Relaxed structures from a DFT study of HCOO adsorbed on Mo(321) precovered with 1.2 C6H6 per nm²

They can include metastable forms and reference structures, such as a clean host or a free molecule. Learned potentials proposed many of the starting structures, and made any amorphous part.

A slab (C13H13Mo99O2), relaxed in rev-vdW-DF2 with the first 45 atoms held:
127
Lattice="13.6343 0 0 -5.9991 12.2436 0 0 0 25" pbc="T T F"
Mo 0 0 6
Mo 2.363 1.36 6
Mo 4.727 2.721 6
Mo 7.09 4.081 6
Mo 9.453 5.442 6
Mo -1.818 6.802 6
Mo 0.545 8.162 6
Mo 2.909 9.523 6
Mo 5.272 10.883 6
Mo 9.271 0.291 6.841
Mo 11.635 1.652 6.841
Mo 0.364 3.012 6.841
Mo 2.727 4.373 6.841
Mo 5.09 5.733 6.841
Mo 7.453 7.093 6.841
Mo -3.818 8.454 6.841
Mo -1.454 9.814 6.841
Mo 0.909 11.175 6.841
Mo 4.908 0.583 7.683
Mo 7.272 1.943 7.683
Mo 9.635 3.304 7.683
Mo -1.636 4.664 7.683
Mo 0.727 6.025 7.683
Mo 3.09 7.385 7.683
Mo 5.454 8.745 7.683
Mo 7.817 10.106 7.683
Mo -3.454 11.466 7.683
Mo 0.545 0.875 8.525
Mo 2.909 2.235 8.525
Mo 5.272 3.595 8.525
Mo 7.635 4.956 8.525
Mo 9.998 6.316 8.525
Mo -1.272 7.677 8.525
Mo 1.091 9.037 8.525
Mo 3.454 10.397 8.525
Mo 5.817 11.758 8.525
Mo 9.817 1.166 9.366
Mo 12.18 2.526 9.366
Mo 0.909 3.887 9.366
Mo 3.272 5.247 9.366
Mo 5.636 6.608 9.366
Mo 7.999 7.968 9.366
Mo -3.272 9.328 9.366
Mo -0.909 10.689 9.366
Mo 1.454 12.049 9.366
Mo 3.097 0.117 10.212
Mo 5.455 1.485 10.207
Mo 7.817 2.837 10.217
Mo 10.18 4.191 10.211
Mo -1.091 5.551 10.213
Mo 1.278 6.912 10.22
Mo 3.638 8.28 10.218
Mo 6.001 9.64 10.221
Mo -5.27 11.003 10.22
Mo -0.691 8.568 11.039
Mo 1.66 9.937 11.046
Mo 12.386 0.418 11.06
Mo 1.101 1.772 11.076
Mo 3.472 3.146 11.069
Mo 5.843 4.51 11.066
Mo 8.214 5.858 11.066
Mo -3.054 7.216 11.069
Mo 4.011 11.301 11.095
Mo 7.994 0.71 11.922
Mo 10.38 2.052 11.892
Mo -0.909 3.43 11.874
Mo 1.444 4.774 11.852
Mo 3.832 6.153 11.904
Mo 6.203 7.509 11.903
Mo 8.566 8.871 11.893
Mo -2.716 10.21 11.871
Mo -0.35 11.57 11.866
Mo -4.687 11.844 12.737
Mo 3.648 0.981 12.753
Mo 6.008 2.368 12.773
Mo 8.397 3.69 12.78
Mo 10.758 5.067 12.766
Mo -0.514 6.432 12.765
Mo 1.861 7.75 12.761
Mo 4.186 9.138 12.794
Mo 6.562 10.509 12.765
Mo 4.519 12.143 13.443
Mo 1.647 2.639 13.519
Mo 3.96 4.032 13.481
Mo 6.329 5.343 13.479
Mo 8.699 6.66 13.484
Mo -2.585 8.052 13.456
Mo -0.186 9.49 13.525
Mo 12.906 1.265 13.589
Mo 2.143 10.735 13.632
Mo 6.771 8.332 14.214
Mo -4.492 9.682 14.229
Mo 6.108 0.307 14.253
Mo 8.56 1.534 14.256
Mo 10.861 2.916 14.279
Mo -0.351 4.285 14.28
Mo 2.03 5.667 14.29
Mo 4.441 7.048 14.34
Mo -2.163 10.974 14.305
H 1.802 0.971 15.647
C 0.901 1.592 15.61
C 0.991 9.702 15.64
C -0.359 0.907 15.79
H 1.269 8.666 15.844
C -0.451 10.014 15.838
C 2.021 10.695 15.869
C 12.101 1.689 16.003
C 1.015 2.989 15.988
H 7.268 12.082 16.007
C 1.608 12.076 16.114
C -1.452 3.138 16.233
H 2.997 10.36 16.234
C -0.791 11.413 16.208
H 1.994 3.358 16.299
H 11.217 1.155 16.364
C -0.136 3.737 16.401
O 2.023 6.041 16.388
O 3.932 7.233 16.379
H -1.004 9.221 16.352
C 6.251 0.132 16.465
H 8.387 0.527 16.488
H -1.738 11.582 16.747
H 11.366 3.607 16.799
H 6.009 1.083 16.944
H -0.005 4.622 17.026
C 2.922 6.734 16.959
H 2.816 6.915 18.044

A slab (C13H13Mo99O2), relaxed in rev-vdW-DF2 with the first 45 atoms held:
127
Lattice="13.6343 0 0 -5.9991 12.2436 0 0 0 25" pbc="T T F"
Mo 0 0 6
Mo 2.363 1.36 6
Mo 4.727 2.721 6
Mo 7.09 4.081 6
Mo 9.453 5.442 6
Mo -1.818 6.802 6
Mo 0.545 8.162 6
Mo 2.909 9.523 6
Mo 5.272 10.883 6
Mo 9.271 0.291 6.841
Mo 11.635 1.652 6.841
Mo 0.364 3.012 6.841
Mo 2.727 4.373 6.841
Mo 5.09 5.733 6.841
Mo 7.453 7.093 6.841
Mo -3.818 8.454 6.841
Mo -1.454 9.814 6.841
Mo 0.909 11.175 6.841
Mo 4.908 0.583 7.683
Mo 7.272 1.943 7.683
Mo 9.635 3.304 7.683
Mo -1.636 4.664 7.683
Mo 0.727 6.025 7.683
Mo 3.09 7.385 7.683
Mo 5.454 8.745 7.683
Mo 7.817 10.106 7.683
Mo -3.454 11.466 7.683
Mo 0.545 0.875 8.525
Mo 2.909 2.235 8.525
Mo 5.272 3.595 8.525
Mo 7.635 4.956 8.525
Mo 9.998 6.316 8.525
Mo -1.272 7.677 8.525
Mo 1.091 9.037 8.525
Mo 3.454 10.397 8.525
Mo 5.817 11.758 8.525
Mo 9.817 1.166 9.366
Mo 12.18 2.526 9.366
Mo 0.909 3.887 9.366
Mo 3.272 5.247 9.366
Mo 5.636 6.608 9.366
Mo 7.999 7.968 9.366
Mo -3.272 9.328 9.366
Mo -0.909 10.689 9.366
Mo 1.454 12.049 9.366
Mo 3.095 0.121 10.219
Mo 5.461 1.472 10.217
Mo 7.822 2.837 10.211
Mo 10.183 4.192 10.225
Mo -1.101 5.564 10.21
Mo 1.271 6.915 10.215
Mo 3.635 8.272 10.225
Mo 6 9.639 10.21
Mo -5.269 11 10.205
Mo 8.21 5.853 11.039
Mo -3.072 7.216 11.043
Mo 1.661 9.93 11.04
Mo 4.016 11.293 11.037
Mo 12.379 0.415 11.085
Mo 1.122 1.777 11.062
Mo 3.483 3.147 11.069
Mo 5.851 4.503 11.073
Mo -0.711 8.578 11.092
Mo 1.456 4.775 11.836
Mo 8.019 0.687 11.875
Mo 10.376 2.061 11.93
Mo -0.882 3.437 11.896
Mo 3.808 6.141 11.914
Mo 6.179 7.487 11.871
Mo 8.559 8.851 11.864
Mo -2.72 10.233 11.926
Mo -0.355 11.578 11.884
Mo 3.69 0.975 12.793
Mo 6.03 2.333 12.763
Mo 8.383 3.747 12.769
Mo 10.756 5.05 12.761
Mo -0.532 6.429 12.77
Mo 1.844 7.778 12.777
Mo 4.226 9.108 12.753
Mo 6.54 10.505 12.763
Mo -4.708 11.888 12.774
Mo 12.913 1.259 13.481
Mo 1.624 2.621 13.46
Mo 3.939 3.998 13.477
Mo 6.304 5.358 13.463
Mo 8.732 6.785 13.522
Mo -0.188 9.443 13.453
Mo 2.185 10.85 13.535
Mo -2.567 8.014 13.629
Mo 4.535 12.071 13.629
Mo 10.967 2.865 14.244
Mo -0.322 4.261 14.218
Mo -4.61 9.841 14.25
Mo 6.229 0.135 14.323
Mo 8.499 1.693 14.251
Mo 1.956 5.628 14.308
Mo 4.451 7.03 14.339
Mo 6.76 8.278 14.302
Mo -2.119 11.042 14.263
C 9.91 7.01 15.64
C 3.384 11.086 15.642
H 10.199 5.976 15.845
C 8.469 7.32 15.839
C -2.698 8.01 15.864
H 3.663 10.052 15.859
C 1.949 11.413 15.851
C 4.422 12.08 15.858
C 10.016 1.221 16.102
C -3.115 9.392 16.105
C 7.615 0.567 16.218
H -1.723 7.681 16.237
C 8.123 8.716 16.212
H 5.394 11.746 16.233
O 2.008 6.015 16.381
H 7.915 6.525 16.351
O 3.929 7.19 16.382
H 1.386 10.625 16.363
C 8.664 1.527 16.462
H 10.805 1.909 16.469
C -4.471 9.683 16.463
H -2.334 10.088 16.476
H 6.67 0.748 16.758
H 7.175 8.882 16.752
H 8.428 2.48 16.942
H -4.717 10.637 16.936
C 2.904 6.706 16.952
H 2.784 6.901 18.033

A slab (C13H13Mo99O2), relaxed in rev-vdW-DF2 with the first 45 atoms held:
127
Lattice="13.6343 0 0 -5.9991 12.2436 0 0 0 25" pbc="T T F"
Mo 0 0 6
Mo 2.363 1.36 6
Mo 4.727 2.721 6
Mo 7.09 4.081 6
Mo 9.453 5.442 6
Mo -1.818 6.802 6
Mo 0.545 8.162 6
Mo 2.909 9.523 6
Mo 5.272 10.883 6
Mo 9.271 0.291 6.841
Mo 11.635 1.652 6.841
Mo 0.364 3.012 6.841
Mo 2.727 4.373 6.841
Mo 5.09 5.733 6.841
Mo 7.453 7.093 6.841
Mo -3.818 8.454 6.841
Mo -1.454 9.814 6.841
Mo 0.909 11.175 6.841
Mo 4.908 0.583 7.683
Mo 7.272 1.943 7.683
Mo 9.635 3.304 7.683
Mo -1.636 4.664 7.683
Mo 0.727 6.025 7.683
Mo 3.09 7.385 7.683
Mo 5.454 8.745 7.683
Mo 7.817 10.106 7.683
Mo -3.454 11.466 7.683
Mo 0.545 0.875 8.525
Mo 2.909 2.235 8.525
Mo 5.272 3.595 8.525
Mo 7.635 4.956 8.525
Mo 9.998 6.316 8.525
Mo -1.272 7.677 8.525
Mo 1.091 9.037 8.525
Mo 3.454 10.397 8.525
Mo 5.817 11.758 8.525
Mo 9.817 1.166 9.366
Mo 12.18 2.526 9.366
Mo 0.909 3.887 9.366
Mo 3.272 5.247 9.366
Mo 5.636 6.608 9.366
Mo 7.999 7.968 9.366
Mo -3.272 9.328 9.366
Mo -0.909 10.689 9.366
Mo 1.454 12.049 9.366
Mo 3.092 0.111 10.22
Mo 5.453 1.476 10.205
Mo 7.818 2.837 10.203
Mo 10.182 4.191 10.214
Mo -1.083 5.549 10.213
Mo 1.279 6.922 10.206
Mo 3.636 8.277 10.225
Mo 5.998 9.644 10.218
Mo -5.266 10.99 10.229
Mo 1.112 1.766 11.037
Mo 3.472 3.141 11.027
Mo -3.075 7.202 11.025
Mo 4.014 11.296 11.048
Mo 12.375 0.408 11.091
Mo 5.832 4.503 11.084
Mo 8.209 5.86 11.063
Mo -0.706 8.584 11.101
Mo 1.653 9.939 11.05
Mo 8.016 0.692 11.868
Mo 10.37 2.064 11.923
Mo -0.901 3.405 11.873
Mo 1.486 4.768 11.87
Mo 3.828 6.157 11.93
Mo 6.206 7.527 11.902
Mo 8.567 8.852 11.889
Mo -2.715 10.223 11.925
Mo -0.348 11.574 11.876
Mo 3.679 0.999 12.734
Mo -0.513 6.376 12.714
Mo 5.998 2.352 12.76
Mo 8.378 3.725 12.77
Mo 10.774 5.056 12.779
Mo 1.811 7.851 12.781
Mo 4.21 9.141 12.765
Mo 6.568 10.513 12.789
Mo -4.708 11.876 12.772
Mo 12.905 1.278 13.452
Mo 1.645 2.707 13.541
Mo 6.354 5.356 13.481
Mo 8.688 6.683 13.469
Mo -2.598 7.98 13.53
Mo 2.16 10.877 13.543
Mo 3.99 3.929 13.628
Mo -0.226 9.444 13.553
Mo 4.522 12.092 13.627
Mo 1.948 5.797 14.241
Mo 4.414 6.967 14.243
Mo -2.102 11.206 14.23
Mo 6.194 0.172 14.318
Mo 8.478 1.696 14.25
Mo 10.973 2.885 14.251
Mo -0.314 4.207 14.314
Mo 6.78 8.358 14.252
Mo -4.564 9.668 14.312
O -1.424 8.576 15.222
C 2.839 2.979 15.639
C -2.696 8.809 15.682
C 3.364 11.13 15.65
C 1.397 3.291 15.849
O -3.103 10.127 15.821
H 3.129 1.95 15.865
C 3.864 3.986 15.858
H 3.642 10.095 15.866
C 1.927 11.461 15.854
C 4.4 12.122 15.862
C 9.993 1.267 16.091
C 3.441 5.367 16.102
C 7.596 0.61 16.239
H 4.835 3.663 16.247
C 1.051 4.686 16.215
H 5.371 11.789 16.239
H 0.847 2.498 16.368
H 1.359 10.67 16.356
C 8.644 1.572 16.465
H 10.784 1.959 16.454
C 2.086 5.658 16.46
H 4.222 6.064 16.473
H -2.965 8.179 16.539
H 0.098 4.86 16.744
H 6.655 0.784 16.786
H 8.412 2.53 16.936
H 1.834 6.612 16.929

A slab (C13H13Mo99O2), relaxed in rev-vdW-DF2 with the first 45 atoms held:
127
Lattice="13.6343 0 0 -5.9991 12.2436 0 0 0 25" pbc="T T F"
Mo 0 0 6
Mo 2.363 1.36 6
Mo 4.727 2.721 6
Mo 7.09 4.081 6
Mo 9.453 5.442 6
Mo -1.818 6.802 6
Mo 0.545 8.162 6
Mo 2.909 9.523 6
Mo 5.272 10.883 6
Mo 9.271 0.291 6.841
Mo 11.635 1.652 6.841
Mo 0.364 3.012 6.841
Mo 2.727 4.373 6.841
Mo 5.09 5.733 6.841
Mo 7.453 7.093 6.841
Mo -3.818 8.454 6.841
Mo -1.454 9.814 6.841
Mo 0.909 11.175 6.841
Mo 4.908 0.583 7.683
Mo 7.272 1.943 7.683
Mo 9.635 3.304 7.683
Mo -1.636 4.664 7.683
Mo 0.727 6.025 7.683
Mo 3.09 7.385 7.683
Mo 5.454 8.745 7.683
Mo 7.817 10.106 7.683
Mo -3.454 11.466 7.683
Mo 0.545 0.875 8.525
Mo 2.909 2.235 8.525
Mo 5.272 3.595 8.525
Mo 7.635 4.956 8.525
Mo 9.998 6.316 8.525
Mo -1.272 7.677 8.525
Mo 1.091 9.037 8.525
Mo 3.454 10.397 8.525
Mo 5.817 11.758 8.525
Mo 9.817 1.166 9.366
Mo 12.18 2.526 9.366
Mo 0.909 3.887 9.366
Mo 3.272 5.247 9.366
Mo 5.636 6.608 9.366
Mo 7.999 7.968 9.366
Mo -3.272 9.328 9.366
Mo -0.909 10.689 9.366
Mo 1.454 12.049 9.366
Mo 3.091 0.121 10.219
Mo 5.461 1.475 10.216
Mo 7.824 2.841 10.213
Mo 10.183 4.2 10.224
Mo -1.097 5.562 10.208
Mo 1.271 6.916 10.213
Mo 3.636 8.27 10.221
Mo 5.995 9.642 10.208
Mo -5.27 10.994 10.213
Mo 1.661 9.93 11.036
Mo 4.016 11.294 11.038
Mo 12.376 0.415 11.09
Mo 1.12 1.773 11.062
Mo 3.479 3.146 11.068
Mo 5.851 4.504 11.075
Mo 8.215 5.865 11.065
Mo -3.076 7.229 11.085
Mo -0.704 8.582 11.073
Mo 1.453 4.775 11.834
Mo 8.016 0.684 11.871
Mo 10.376 2.06 11.93
Mo -0.885 3.433 11.897
Mo 3.802 6.139 11.907
Mo 6.194 7.486 11.876
Mo 8.543 8.876 11.869
Mo -2.727 10.248 11.918
Mo -0.357 11.573 11.875
Mo 4.214 9.115 12.743
Mo 3.683 0.977 12.783
Mo 6.03 2.328 12.762
Mo 8.374 3.725 12.768
Mo 10.751 5.038 12.757
Mo -0.521 6.417 12.762
Mo 1.845 7.777 12.775
Mo 6.538 10.529 12.764
Mo -4.716 11.87 12.794
Mo 12.908 1.26 13.483
Mo 1.616 2.615 13.461
Mo 3.933 3.995 13.471
Mo 6.292 5.343 13.454
Mo -2.541 8.076 13.529
Mo -0.209 9.438 13.451
Mo 2.187 10.847 13.528
Mo 8.73 6.718 13.593
Mo 4.527 12.068 13.646
Mo 10.962 2.865 14.245
Mo -0.322 4.254 14.22
Mo -2.126 11.093 14.244
Mo 6.212 0.124 14.313
Mo 8.502 1.678 14.252
Mo 1.955 5.636 14.307
Mo 4.422 7.029 14.331
Mo 6.678 8.344 14.252
Mo -4.579 9.732 14.287
C -3.282 7.095 15.62
C 3.367 11.064 15.65
H -2.372 6.489 15.68
C 9.104 6.385 15.801
C 1.932 11.386 15.846
H 3.647 10.028 15.859
C 4.403 12.058 15.874
H 9.12 5.318 16.024
C 7.909 7.139 16.004
C -3.195 8.498 16.002
C 9.993 1.198 16.116
C 7.591 0.539 16.211
C 7.965 8.594 16.233
H 5.375 11.726 16.25
H -2.222 8.875 16.332
H 1.364 10.594 16.346
O 2.033 5.972 16.391
H 7.036 6.592 16.372
O 3.972 7.114 16.394
C -4.365 9.215 16.419
C 8.638 1.501 16.465
H 10.779 1.888 16.487
H 6.644 0.716 16.748
H 7.138 9.041 16.8
H 8.396 2.448 16.952
C 2.951 6.626 16.97
H -4.267 10.086 17.069
H 2.857 6.783 18.059
